{"formula": "V3Mo3Al2C4", "sg": "P-3m1", "xc": "PET-OMat-S (machine-learned potential)", "elastic constant C44 [GPa]": 134.2, "Hill-averaged Poisson ratio": 0.258, "longitudinal wave speed c_L in a polycrystal [km s⁻¹]": 7.428, "aggregate shear-wave velocity V_S [km s⁻¹]": 4.244, "Debye temperature from elastic wave velocities [K]": 617.0}
{"formula": "CaCu2Al3", "sg": "P6/mmm", "xc": "PET-OMAD-S (machine-learned potential)", "elastic constant C44 [GPa]": 58.82, "Hill-averaged Poisson ratio": 0.224, "longitudinal wave speed c_L in a polycrystal [km s⁻¹]": 6.102, "aggregate shear-wave velocity V_S [km s⁻¹]": 3.637, "Debye temperature from elastic wave velocities [K]": 468.6}
{"formula": "Ti2TaGe", "sg": "Fm-3m", "xc": "PBEsol", "elastic constant C44 [GPa]": 86.26, "ħω_p (directional average) [eV]": 4.013, "direction-averaged ρλ [10⁻¹⁶ Ω m²]": 11.17, "Hill-averaged Poisson ratio": 0.341, "longitudinal wave speed c_L in a polycrystal [km s⁻¹]": 5.043, "aggregate shear-wave velocity V_S [km s⁻¹]": 2.478}
{"formula": "Sc2AgZn", "sg": "P4/mmm", "xc": "PET-MAD-S 1.6 (machine-learned potential)", "elastic constant C44 [GPa]": 51.52, "Hill-averaged Poisson ratio": 0.286, "longitudinal wave speed c_L in a polycrystal [km s⁻¹]": 4.759, "aggregate shear-wave velocity V_S [km s⁻¹]": 2.607, "Debye temperature from elastic wave velocities [K]": 322.2}
{"formula": "Cd3Mg3Se5Te", "sg": "P3m1", "xc": "PET-MAD-S 1.6 (machine-learned potential)", "elastic constant C44 [GPa]": 14.07, "Hill-averaged Poisson ratio": 0.341, "longitudinal wave speed c_L in a polycrystal [km s⁻¹]": 3.863, "aggregate shear-wave velocity V_S [km s⁻¹]": 1.898, "Debye temperature from elastic wave velocities [K]": 207.3}
{"formula": "In5P2AsSb2", "sg": "R3m", "xc": "MACE-MPA-0 (machine-learned potential)", "elastic constant C44 [GPa]": 16.20, "Hill-averaged Poisson ratio": 0.327, "H_V (empirical estimate) [GPa]": 2.919, "longitudinal wave speed c_L in a polycrystal [km s⁻¹]": 3.827, "aggregate shear-wave velocity V_S [km s⁻¹]": 1.939, "Debye temperature from elastic wave velocities [K]": 206.4}
{"formula": "BaSrS2O8", "sg": "R-3", "xc": "MACE-MPA-0+D3(BJ) (machine-learned potential)", "elastic constant C44 [GPa]": 35.55, "Hill-averaged Poisson ratio": 0.282, "longitudinal wave speed c_L in a polycrystal [km s⁻¹]": 4.319, "aggregate shear-wave velocity V_S [km s⁻¹]": 2.378, "Debye temperature from elastic wave velocities [K]": 321.7}
{"formula": "NaLaSe2", "sg": "P-3m1", "xc": "PET-OMAD-S (machine-learned potential)", "elastic constant C44 [GPa]": 18.68, "Hill-averaged Poisson ratio": 0.275, "longitudinal wave speed c_L in a polycrystal [km s⁻¹]": 3.425, "aggregate shear-wave velocity V_S [km s⁻¹]": 1.909, "Debye temperature from elastic wave velocities [K]": 207.2}
{"formula": "Na3Ca3P2Sb", "sg": "P-62m", "xc": "PET-OMat-S (machine-learned potential)", "elastic constant C44 [GPa]": 27.68, "Hill-averaged Poisson ratio": 0.213, "longitudinal wave speed c_L in a polycrystal [km s⁻¹]": 5.147, "aggregate shear-wave velocity V_S [km s⁻¹]": 3.106, "Debye temperature from elastic wave velocities [K]": 349.8}
{"formula": "Mg2Cd2ZnSe5", "sg": "I-4m2", "xc": "PET-MAD-S 1.6 (machine-learned potential)", "elastic constant C44 [GPa]": 26.13, "Hill-averaged Poisson ratio": 0.333, "longitudinal wave speed c_L in a polycrystal [km s⁻¹]": 4.048, "aggregate shear-wave velocity V_S [km s⁻¹]": 2.027, "Debye temperature from elastic wave velocities [K]": 227.0}
{"formula": "TaPt8", "sg": "I4/mmm", "xc": "SevenNet-0 (machine-learned potential)", "elastic constant C44 [GPa]": 52.80, "Hill-averaged Poisson ratio": 0.420, "longitudinal wave speed c_L in a polycrystal [km s⁻¹]": 3.769, "aggregate shear-wave velocity V_S [km s⁻¹]": 1.401, "Debye temperature from elastic wave velocities [K]": 188.5}
{"formula": "La6Zn4AlSi", "sg": "I4/mmm", "xc": "SevenNet-l3i5 (machine-learned potential)", "elastic constant C44 [GPa]": 31.03, "Hill-averaged Poisson ratio": 0.348, "longitudinal wave speed c_L in a polycrystal [km s⁻¹]": 3.481, "aggregate shear-wave velocity V_S [km s⁻¹]": 1.681, "Debye temperature from elastic wave velocities [K]": 188.7}
{"formula": "In2Al5P3As4", "sg": "R3m", "xc": "SevenNet-0 (machine-learned potential)", "elastic constant C44 [GPa]": 20.60, "Hill-averaged Poisson ratio": 0.316, "H_V (empirical estimate) [GPa]": 4.093, "longitudinal wave speed c_L in a polycrystal [km s⁻¹]": 5.178, "aggregate shear-wave velocity V_S [km s⁻¹]": 2.684, "Debye temperature from elastic wave velocities [K]": 310.7}
{"formula": "Sn3P4", "sg": "P-43m", "xc": "LDA", "elastic constant C44 [GPa]": 43.52, "Hill-averaged Poisson ratio": 0.220, "longitudinal wave speed c_L in a polycrystal [km s⁻¹]": 4.411, "aggregate shear-wave velocity V_S [km s⁻¹]": 2.643, "Debye temperature from elastic wave velocities [K]": 304.2}
{"formula": "TaTe2H", "sg": "R3m", "xc": "MACE-MPA-0+D3(BJ) (machine-learned potential)", "elastic constant C44 [GPa]": 18.65, "Hill-averaged Poisson ratio": 0.261}
{"formula": "RbLi2AsBr6", "sg": "R-3", "xc": "PET-OMAD-S (machine-learned potential)", "elastic constant C44 [GPa]": 4.44, "Hill-averaged Poisson ratio": 0.274, "longitudinal wave speed c_L in a polycrystal [km s⁻¹]": 2.556, "aggregate shear-wave velocity V_S [km s⁻¹]": 1.426, "Debye temperature from elastic wave velocities [K]": 149.6}